DFT results

Within DFT (r2SCAN), EuAl3 (Pm-3m) is found to have a magnetization M of 0.00 μB per atom.
NaAgMnTe2 (Fdd2) was studied in DFT (r2SCAN), where its magnetization M equals 0.00 μB per atom.
KBeF3 (Pbcm) was studied in r2SCAN+rVV10, where its magnetization M equals 0.00 μB per atom.
CaPt (Cmcm) was studied in DFT-PBE, where its magnetization M equals 0.00 μB per atom.
PrI2Br (Cmcm) was studied in r2SCAN+rVV10 (remark: 4f moments left out), where its magnetization M equals 0.00 μB per atom.
Mg4TeSe3 (I-42m) was studied in HSEsol, where its magnetization M equals 0.00 μB per atom.
KFeCl4 (Pm) was studied in r2SCAN+U+rVV10, where its magnetization M equals 0.00 μB per atom.
Within DFT (r2SCAN), Li4Pt5O12 (P-1) is found to have a magnetization M of 0.00 μB per atom.